DFT results

Task: estimate the r²SCAN result for an extra Re atom in amorphous Ni50Ta50 (relaxed from the largest voids, mean over sites) (remark: this method missed its lab check; a learned potential made the glass; single hops understate the barrier to diffusion).
Answer: barrier of the easiest single hop 1.45 eV

Task: estimate the RPBE on r²SCAN geometries result for an added Hf atom in a-NbN (relaxed from the largest voids, mean over sites) (remark: the same calculation in r2SCAN missed its lab check; a learned potential made the glass; other atoms move most in some hops; some hops don't start from their lowest state; single hops understate the barrier to diffusion).
Answer: barrier of the easiest single hop 2.07 eV and solution energy at the easiest hop's saddle (against bulk Hf) 0.79 eV

Task: estimate the r²SCAN result for an extra Zr atom in amorphous Ta39Al14N47 (relaxed from the largest voids, mean over sites) (remark: this method missed its lab check; a learned potential made the glass; some hops end in hardly any well; other atoms move most in some hops; single hops understate the barrier to diffusion).
Answer: barrier of the easiest single hop 2.89 eV and solution energy at the easiest hop's saddle (against bulk Zr) 2.43 eV

Q: What does r²SCAN give for an added Pt atom in a-Ni60Nb40 (relaxed from the largest voids, mean over sites) (remark: this method missed its lab check; a learned potential made the glass; single hops understate the barrier to diffusion)?
A: The barrier of the easiest single hop is 1.47 eV.

Q: What does PBEsol on r²SCAN geometries give for an added Sn atom in a-Ru70Ta30 (relaxed from the largest voids, mean over sites) (remark: the same calculation in r2SCAN missed its lab check; a learned potential made the glass; single hops understate the barrier to diffusion)?
A: The barrier of the easiest single hop is 1.91 eV.

Q: What does RPBE on r²SCAN geometries give for an added Sb atom in a-Ru70Ta30 (relaxed from the largest voids, mean over sites) (remark: the same calculation in r2SCAN missed its lab check; a learned potential made the glass; other atoms move most in some hops; single hops understate the barrier to diffusion)?
A: The barrier of the easiest single hop is 1.51 eV.